Computed values

Within r²SCAN, Cd5S2SeTe2 (R3m) is found to have a lattice constant a of 4.381 Å, a lattice constant c of 53.83 Å, a density of 5.346 g/cm³, a mean distance to the nearest neighbour of 2.626 Å, a shortest distance from Cd to its first shell of neighbours of 2.537 Å and a longest distance from Cd to its first shell of neighbours of 2.834 Å.

rhombohedral Hf₃SSe₅ (R3) (biaxially strained by -1% in the (0001) plane) was studied in r2SCAN+D3(BJ), where its energy relative to the unstrained cell equals 2.535 meV/atom and its mean in-plane stress, positive in tension equals -1.593 GPa.

monoclinic Y₂HfGeO₇ (Cm) (external pressure of 7.5 GPa) was studied in r²SCAN, where its lattice constant a equals 25.45 Å, its lattice constant b equals 3.556 Å, its lattice constant c equals 5.728 Å, its density equals 6.952 g/cm³, its mean distance to the nearest neighbour equals 1.955 Å and its shortest distance from Ge to its first shell of neighbours equals 1.715 Å.

Within r2SCAN+rVV10, hexagonal TaReSe₄ (P-6m2) is found to have a density of states within about 0.2 eV of the Fermi level of 0.720 states/eV per atom.

Within optB88-vdW, rhombohedral NbMoS₄ (R3m) is found to have a density of states within about 0.2 eV of the Fermi level of 0.454 states/eV per atom.

hexagonal B₂NP (P-6m2) was studied in rVV10, where its energy of formation equals 0.1 eV/atom.

cubic Cs₂PbGeI₆ (Fm-3m) was studied in HSE06, where its calculated smallest direct gap equals 1.185 eV.

orthorhombic TaW₂MoP₄ (Amm2) was studied in BLYP, where its density of states within about 0.2 eV of the Fermi level equals 0.384 states/eV per atom.